Calculated properties

formula & system & method & remark & result \\
\hline
conversion of Ga(OH)$_2$(NHGaF(OH)(H$_2$O))(H$_2$O) into GaF(OH)(OOH)(H$_2$O) and Ga(OH)$_2$(NH$_2$)(H$_2$O) by reaction with H$_2$O$_2$ in water & undissociated molecules at 1 mol/L in pure water, no explicit solvent & r2SCAN-D4/SMD//B3LYP-D4 & checked against only a few measurements & reaction Gibbs energy Δ$_r$G at 25 °C 9.6 kJ/mol \\
conversion of Sc(OH)$_2$(NHScF(OH)(H$_2$O))(H$_2$O) into Sc(OH)$_2$(NH$_2$)(H$_2$O) and ScFCl(OH)(H$_2$O) by reaction with HCl in water & undissociated molecules at 1 mol/L in pure water, no explicit solvent & LC-ωPBE-D3(BJ)/SMD//B3LYP-D4 & checked against only a few measurements & reaction Gibbs energy Δ$_r$G at 25 °C -109.3 kJ/mol \\
H$_3$PO$_4$ + Ge(OH)(GeH$_3$)$_2$(OGeH$_3$) → P(O)(OH)$_2$(OGe(OH)(GeH$_3$)$_2$) + GeH$_3$(OH) in water & undissociated molecules at 1 mol/L in pure water, no explicit solvent & LC-ωPBE-D3(BJ)/SMD//B3LYP-D4 & checked against only a few measurements & reaction Gibbs energy Δ$_r$G at 25 °C -18.0 kJ/mol \\
HCl + TiF$_3$(OSi(OH)$_3$) → Si(OH)$_4$ + TiF$_3$Cl (in water) & undissociated molecules at 1 mol/L in pure water, no explicit solvent & DLPNO-CCSD(T)/CBS//B3LYP-D4 plus ωB97M-V/SMD solvation & checked against only a few measurements & reaction Gibbs energy Δ$_r$G at 25 °C -3.1 kJ/mol \\
the aqueous reaction H2O + Ge(OH)2(GeH3)(OGeH3) → GeH3(OH) + Ge(OH)3(GeH3) & undissociated molecules at 1 mol/L in pure water, no explicit solvent & LC-ωPBE-D3(BJ)/SMD//B3LYP-D4 & checked against only a few measurements & reaction Gibbs energy Δ$_r$G at 25 °C -2.3 kJ/mol \\
aqueous reaction with reactants Br$_2$ and Cd(OH)(SH)(H$_2$O)$_2$ and products SHBr and CdBr(OH)(H$_2$O)$_2$ & undissociated molecules at 1 mol/L in pure water, no explicit solvent & ωB97M-V/SMD//B3LYP-D4 & checked against only a few measurements & reaction Gibbs energy Δ$_r$G at 25 °C -94.4 kJ/mol; change in electronic energy on reaction -97.2 kJ/mol \\
aqueous reaction Si(OH)2(OSiH3)(C(CH3)3) + H3PO4 → Si(OH)2(C(CH3)3)(OP(O)(OH)2) + SiH3(OH) & undissociated molecules at 1 mol/L in pure water, no explicit solvent & PBE0-D3(BJ)/SMD//B3LYP-D4 & checked against only a few measurements & reaction Gibbs energy Δ$_r$G at 25 °C 5.6 kJ/mol \\
the aqueous reaction SiF2(OH)(CH3) + NH2OH → CH4 + SiF2(OH)(ONH2) & undissociated molecules at 1 mol/L in pure water, no explicit solvent & ωB97M-V/C-PCM//B3LYP-D4 & checked against only a few measurements & reaction Gibbs energy Δ$_r$G at 25 °C -75.1 kJ/mol \\
aqueous reaction with reactants HF and Ge(OH)(SiH$_3$)$_3$ and products H$_2$O and GeF(SiH$_3$)$_3$ & undissociated molecules at 1 mol/L in pure water, no explicit solvent & ωB97M-V/C-PCM//B3LYP-D4 & checked against only a few measurements & reaction Gibbs energy Δ$_r$G at 25 °C -30.9 kJ/mol \\
transformation of Sn(OH)(CH$_3$)$_2$(OSn(OH)$_2$(CH$_3$)) into Sn(OH)(CH$_3$)$_2$(OP(O)(OH)$_2$) by aqueous H$_3$PO$_4$ with release of Sn(OH)$_3$(CH$_3$) & undissociated molecules at 1 mol/L in pure water, no explicit solvent & r2SCAN-D4/SMD//B3LYP-D4 & checked against only a few measurements & reaction Gibbs energy Δ$_r$G at 25 °C -44.3 kJ/mol \\